Compound	Space group	Case	measured	Theory	Remark	Result
trigonal In2Ga2SSe3	P3m1	under biaxial strain of -3% in the (0001) plane, other dimensions fixed	-	PBE+D3(BJ)	-	directional harmonic mean hole mass ⟨1/mh*⟩⁻¹ 0.384 m0; E_strained − E_unstrained 16.56 meV atom⁻¹; average of the two in-plane principal stresses (tension taken as positive) -3.457 GPa
tetragonal LiMg6MnO8	P4/mmm	-	-	PBEsol	-	density of states within about 0.4 eV of the Fermi energy 0.046 states/eV per atom; max. atomic spin moment ms 3.165 μB
RuIr2TaO8	Cmm2	-	-	LAK	-	calculated electronic band gap 0.00 eV
TiBr3	-	2D sheet, uniaxial strain of -0.75% parallel to the shortest primitive vector	-	PBEsol	-	work function Φ 4.86 eV
rhombohedral Bi3Sb2Te5	R-3m	pressurized to 4.5 GPa	-	PBEsol	-	unit cell dimension a 4.718 Å; cell length c 44.47 Å; mass per unit volume 8.764 g/cc; avg. NN distance rNN 3.094 Å; d_min(Sb–first shell) 3.064 Å; longest center-to-vertex distance in the Sb coordination polyhedron 3.085 Å
monoclinic ordered CdSe0.375Te0.625	Pm	-	-	LDA	-	volume 30.9 Å³ per atom
orthorhombic Al2GaAs3	Imm2	-	-	PBE	-	formation energy from the elements -0.46 eV atom⁻¹
tetragonal LuTaO4	P-4m2	-	-	LDA	doubtful	electron effective mass 0.62 m0
NiAs-type NiBi	P63/mmc	+2% uniaxial strain along [0001]	-	r²SCAN	-	density of states within about 0.2 eV of the Fermi energy 0.599 states/eV per atom; mean Fermi velocity ⟨vF⟩ 6.582 10⁵ m/s; E_strained − E_unstrained 1.707 meV atom⁻¹; tension-positive uniaxial stress 1.440 GPa
dhcp Cu	-	-	-	TPSS	-	density of states within about 0.2 eV of the Fermi energy 0.303 states/eV per atom
trigonal MgCd2CoO4	P3m1	-	-	SevenNet-0 (machine-learned potential)	not the ground state; without LO-TO splitting	ω_max(Γ) 528 cm-1
rhombohedral Sn3PO4F3	R3	(0001) plane strained biaxially by +1%	-	LDA	-	directional harmonic mean hole mass ⟨1/mh*⟩⁻¹ 2.587 m0; E_strained − E_unstrained 0.406 meV atom⁻¹; average of the two in-plane principal stresses (tension taken as positive) 0.390 GPa
Pb2SnTiO6	P4mm	-	-	PBEsol	doubtful: it includes the strain energy of another functional's geometry	formation energy from the elements -1.90 eV atom⁻¹
rhombohedral AgAu3O2	R-3m	(0001) plane strained biaxially by +1.5%	-	PBEsol	-	strain along the (0001) plane normal -2.329 %
tetragonal LuCrAsS	P4/nmm	-	-	SCAN	-	magnetic moment 0.00 μB per atom
w-BN	P63mc	+2.4% uniaxial strain along [1-100]	-	LDA	-	electron effective mass 0.41 m0
tetragonal CSi9	I-4	-	-	GFN1-xTB (tight binding)	without LO-TO splitting	ω_max(Γ) 522 cm-1
PtS	P42/mmc	+1.5% biaxial strain in the (001) plane, other dimensions held	unstrained PtS (P42/mmc): band gap = 0.64 eV (thermal gap)	GW (G0W0@PBE)	-	calculated minimum vertical band gap 1.359 eV
rhombohedral In4P2NSb	R3m	(0001) plane strained biaxially by +0.5%	-	WC	-	density of states within about 0.2 eV of the Fermi energy 0.126 states/eV per atom; E_strained − E_unstrained 0.454 meV atom⁻¹; average of the two in-plane principal stresses (tension taken as positive) 0.561 GPa
YAl3O6	Pm	-	-	PBE	-	formation energy from the elements -3.02 eV atom⁻¹
hexagonal Li3N	P6/mmm	(0001) plane strained biaxially by +1%	-	r²SCAN	-	E_strained − E_unstrained 1.075 meV atom⁻¹; average of the two in-plane principal stresses (tension taken as positive) 1.547 GPa
hexagonal PdNi3In2	P-6m2	(0001) plane strained biaxially by -0.5%	-	PET-OMat-S (machine-learned potential)	-	E_strained − E_unstrained 0.659 meV atom⁻¹; average of the two in-plane principal stresses (tension taken as positive) -1.276 GPa
tetragonal LaNiSi	I4_1md	(001) plane strained biaxially by -1%	-	LDA	-	volume 19.0 Å³ per atom
orthorhombic NbCoCu	Imma	uniaxially strained by -1.2% along [001]	-	r²SCAN	-	longest center-to-vertex distance in the Nb coordination polyhedron 2.978 Å; mean transverse strain ε_trans 0.487 %